Q: What does LAK on r2SCAN geometries give for an O atom (bonded to 1 In and 2 Ga; 3.28 Å from the defect) at interstitial H (charge +1; as a hydroxyl; nearest metals In at 2.6 Å, In at 2.7 Å, In at 2.7 Å, Zn at 2.9 Å and Ga at 3.0 Å) in a-InGaZnO (In:Ga:Zn = 3:1:2) (remark: such values missed their lab check; a learned potential made the glass; the structure isn't a minimum in HSE06)?
A: The ¹⁷O quadrupole coupling C_Q (eQV_zz/h) is 5.07 MHz.

Q: What does r2SCAN give for an O atom (bonded to 2 In and 1 Ga at 1.93 to 2.19 Å) in a-InGaZnO (In:Ga:Zn = 2:1:3) (undefected host, quenched structure no. 2) (remark: such values missed their lab check; a learned potential made the glass)?
A: The ¹⁷O quadrupole coupling C_Q (eQV_zz/h) is 3.36 MHz and the electric-field-gradient (EFG) asymmetry η is 0.53.

Task: estimate the HSE06 on r2SCAN geometries result for an O atom (bonded to 1 Ga and 2 Zn; 3.01 Å from the defect) at interstitial H (charge -1; as H on metal; nearest metals Ga at 1.6 Å, In at 2.1 Å, Zn at 2.6 Å, Zn at 3.2 Å and Zn at 3.3 Å) in amorphous InGaZnO4 (cooled at 3 K/ps) (remark: such values missed their lab check; a learned potential made the glass; usually not the lowest form at this charge; includes a lasting rearrangement of the glass).
Answer: ¹⁷O quadrupole coupling C_Q (eQV_zz/h) 5.35 MHz

Q: What does HSE06 on r2SCAN geometries give for an O atom (bonded to 2 In and 2 Zn at 1.97 to 2.12 Å) in a-InGaZnO (In:Ga:Zn = 1:1:2) (undefected host, quenched structure no. 6) (remark: such values missed their lab check; a learned potential made the glass)?
A: The ¹⁷O quadrupole coupling C_Q (eQV_zz/h) is 1.58 MHz.

Q: What does r2SCAN give for an O atom (bonded to 1 In, 1 Ga and 1 Zn; 3.33 Å from the defect) at an O vacancy (charge +2; the missing O was bonded to 1 In, 1 Ga and 1 Zn; nearest metals Zn at 2.0 Å, Ga at 2.5 Å, In at 2.5 Å, Zn at 3.2 Å and Ga at 3.6 Å) in amorphous In-Ga-Zn oxide (In:Ga:Zn = 4:2:3) (remark: such values missed their lab check; a learned potential made the glass)?
A: The ¹⁷O quadrupole coupling C_Q (eQV_zz/h) is 3.29 MHz and the electric-field-gradient (EFG) asymmetry η is 0.21.

Task: estimate the LAK on r2SCAN geometries result for an O atom (bonded to 3 Zn; to 1 In and 3 Zn without the defect; 3.00 Å from the defect) at an O vacancy holding one H (charge -1; as H on metal; the missing O was bonded to 1 In and 2 Zn; nearest metals Zn at 1.8 Å, Zn at 2.0 Å, In at 2.2 Å, In at 3.2 Å and Zn at 3.3 Å) in indium zinc oxide (amorphous, 1 In per 2 Zn) (remark: such values missed their lab check; a learned potential made the glass; it may ionize in a larger cell; metals trap two of the electrons, and in HSE06 such forms are almost never as stable as charge +1).
Answer: ¹⁷O quadrupole coupling C_Q (eQV_zz/h) 3.74 MHz

Task: estimate the r2SCAN result for an O atom (bonded to 2 In and 1 Ga; 3.71 Å from the defect) at an O vacancy holding one H (charge +1; as H on metal; the missing O was bonded to 2 Ga and 1 Zn; nearest metals Ga at 1.9 Å, Zn at 1.9 Å, Ga at 2.4 Å, Ga at 3.7 Å and Zn at 3.9 Å) in amorphous In-Ga-Zn oxide (In:Ga:Zn = 1:3:2) (remark: such values missed their lab check; a learned potential made the glass).
Answer: ¹⁷O quadrupole coupling C_Q (eQV_zz/h) -3.91 MHz and electric-field-gradient (EFG) asymmetry η 0.40

Task: estimate the LAK on r2SCAN geometries result for an O atom (bonded to 3 In; 3.09 Å from the defect) at an O vacancy holding one H (charge +1; as H on metal; the missing O was bonded to 1 In and 2 Ga; nearest metals Ga at 1.7 Å, In at 2.2 Å, Ga at 2.4 Å, Ga at 2.7 Å and Ga at 3.5 Å) in indium gallium oxide (amorphous, 3 In per 1 Ga) (remark: such values missed their lab check; a learned potential made the glass).
Answer: ¹⁷O quadrupole coupling C_Q (eQV_zz/h) 5.83 MHz